KLi<sub>6</sub>IrO<sub>6</sub> (R-3m, no. 166), neutral Ir antisite on the Li site, 28-atom cell / rev-vdW-DF2 (remark: doubtful: the run may have ended in a false, metastable or unconverged electronic or spin state) / DOS within ~0.4 eV of E<sub>F</sub>: 0.369 states/eV per atom / spin polarization near the Fermi level: -8.58 % / total magnetization of the cell: 0.815 Bohr magnetons / maximum atom-resolved spin moment: 0.287 Bohr magnetons
K2HfTaO6 (Fm-3m), Y substituting for K, 1 in 8 / AM05 / DOS within ~0.4 eV of E<sub>F</sub>: 0.359 states/eV per atom
LaPdIn (P31m, no. 157), neutral vacant La site, 27-atom cell / GAM / DOS within ~0.4 eV of E<sub>F</sub>: 0.804 states/eV per atom
Ba<sub>2</sub>Au<sub>3</sub>Ge (Pmm2, no. 25) / vdW-DF3-opt1 / DOS within ~0.4 eV of E<sub>F</sub>: 0.553 states/eV per atom